Calculated properties

Task: estimate the r²SCAN result for Cr on Ta's site in Ta3N5 (Cmcm) (on the 8f site with 6 N neighbours at a mean 2.09 Å).
Answer: nearest-neighbour Cr–N distance, charge state +1 1.66 Å, distance of the Cr atom from the lattice site, charge +1 0.19 Å, nearest-neighbour Cr–N distance, charge state -2 2.01 Å and distance of the Cr atom from the lattice site, charge -2 0.08 Å